Crystal, Symmetry, System, Functional, Remark, Result
MgSc2HfO6, Imm2, -, SevenNet-l3i5+D3(BJ) (machine-learned potential), -, atomic volume 11.9 Å3/atom
Rb2TaNbO6, Fm-3m, at the lattice parameters of K2TaNbO6, PBEsol, doubtful, directionally averaged hole effective mass (harmonic mean) 1.373 mₑ
Cd3Zn2S3Se2, R3m, -3% uniaxial strain along [1-100], PBEsol, -, average strain perpendicular to the loading direction 1.043 %
GeBiSbTe4, -, nanosheet, PBE, doubtful, electron affinity χ 4.16 eV
Fe2CoNiB4, Pm, -, PBE, -, net magnetization 0.16 μB per atom
VCl, Fm-3m, -, AM05, not the ground state, density of states within about 0.2 eV of the Fermi energy 1.377 states/eV per atom; ⟨vF⟩ 2.881 10⁵ m/s; degree of spin polarisation around EF 75.18 %; elastic stiffness c11 94.00 GPa; elastic stiffness c12 6.07 GPa; elastic stiffness c44 -20.79 GPa
Ni3Au3Sn2, R-3m, ε_biax = +3% in the (10-10) plane, r²SCAN, -, c-axis lattice parameter 24.87 angstrom; D_calc 12.60 g/cm^3; mean nearest-neighbor separation 2.587 angstrom; minimum first-shell coordination distance d_min of Sn 2.474 angstrom; maximum distance from Sn to its first-shell neighbors 2.994 angstrom; strain along the (10-10) plane normal -3.844 %
ordered Sn0.25Si0.75, Pmma, -, r²SCAN, -, atomic volume 23.1 Å3/atom